Computed values

With optB88-vdW//rev-vdW-DF2, we obtain for CCHCHCHC* → CHCHC* + CHC* on Si-terminated Mo3Si(110) (remark: not checked against measurements) a ΔEr (each adsorbed species calculated separately) of 0.03 eV.
Calculations on the reaction [C3H7O]* + Ru(EtCp)2 → EtCp* + [C3H7O]Ru(EtCp) (Ru(EtCp)2 = bis(ethylcyclopentadienyl)ruthenium) at a full inhibitor layer of isopropanol (bound by iPrOH → C3H7O* + ½ H2; 3.8 per nm²) on clean Ru(0001) (supercell area of 1.57 nm²) with optB88-vdW//r2SCAN+rVV10 (remark: not checked against measurements; the separated products may be too high) yield a ΔE_rxn (separated reactants → separated products) of 2.00 eV.
Calculations on breakdown of Ir(PF3)3 already adsorbed on Al/Ir-terminated IrAl(110) into Ir(PF3)2* and PF3* with rev-vdW-DF2 (remark: this method puts whole depositions too far uphill) yield a ΔEr (each adsorbed species calculated separately) of -0.98 eV.
With RPBE//r2SCAN+rVV10, we obtain for the etch step Cl2(g) → 2 Cl (each on 3 W) (Cl2 breaking its Cl-Cl bond) on clean W(110) (cell area 1.13 nm²) (remark: not checked against measurements) a reaction energy with the separated reactants as the zero of energy of -4.69 eV.
With optB88-vdW//rev-vdW-DF2, we obtain for Ta(NH2)I3* → Ta(NH2)I2* + I* on the N-terminated ε-TaN(10-11) surface (remark: this method puts whole depositions too far uphill) a ΔEr (each adsorbed species calculated separately) of -0.54 eV.
Calculations on the surface reaction Al(C2H5)Br2* → Al(C2H5)Br* + Br* on the Al-terminated γ-TiAl(110) surface with RPBE//rev-vdW-DF2 (remark: this method puts whole depositions too far uphill) yield a ΔEr (each adsorbed species calculated separately) of 0.01 eV.
Calculations on SiClOH* → SiOH* + Cl* on the Si-terminated Mo5Si3(110) surface with r2SCAN+rVV10//rev-vdW-DF2 (remark: not checked against measurements) yield a ΔEr (each adsorbed species calculated separately) of -0.34 eV.
With rev-vdW-DF2//r2SCAN+rVV10, we obtain for the reaction HexSH → C6H13S* + H* (by S-H scission, opening one of the surface's Si-O bonds; HexSH = hexanethiol) on methyl-functionalized amorphous SiO2 (model of SiOCH) with 2.8 Si-CH3/nm² and 1.4 OH/nm² (supercell area of 1.45 nm²) (remark: not checked against measurements; one patch of a glass that a learned potential made; the slab may have a lower form) a ΔE, separated reactants → adsorbed products of 0.89 eV.
With RPBE//r2SCAN+rVV10, we obtain for the reaction SiH2* → Si* + H2(g) (elimination from an adsorbed fragment; the group's H leaves with one of its own H atoms) bridging the two atoms of one dimer (Si and Si) on otherwise bare Si(001)-(2×1) (surface supercell of 2.36 nm²) (remark: not checked against measurements) a ΔE to the non-interacting products (reaction energy) of 1.33 eV, a reaction energy to the adsorbed products, before desorption of 1.35 eV and a desorption energy of the volatile product of -0.01 eV.
Calculations on the reaction Ru(tmm)(CO)3 → Ru(tmm)(CO)2* + CO (Ru(tmm)(CO)3 = tricarbonyl(trimethylenemethane)ruthenium) at a full inhibitor layer of 3-hexyne (bound by hexyne + H* → C6H11*; 2.7 per nm²) on amorphous TiO2 surface with an OH density of 4.1 nm⁻² (supercell area of 1.46 nm²) with optB88-vdW//r2SCAN+rVV10 (remark: not checked against measurements; one patch of a glass that a learned potential made) yield a ΔE, separated reactants → adsorbed products of 1.53 eV and a ΔE_rxn (separated reactants → separated products) of 1.86 eV.
With r2SCAN+rVV10//rev-vdW-DF2, we obtain for the decomposition of adsorbed CH3C(CH2)(CH3)N to adsorbed CH3C(CH)(CH3)N and adsorbed H on the silicon-terminated (10-11) face of hexagonal MoSi2 (remark: not checked against measurements) a ΔEr (each adsorbed species calculated separately) of -0.45 eV.
Calculations on the elementary step SiIN(C(CH3)(NCH3))(CH3)* → I* + SiN(C(CH3)(NCH3))(CH3)* over Si-terminated RhSi(011) (structure type MnP, b < a < c setting) with RPBE//rev-vdW-DF2 (remark: not checked against measurements) yield a ΔEr (each adsorbed species calculated separately) of -0.22 eV.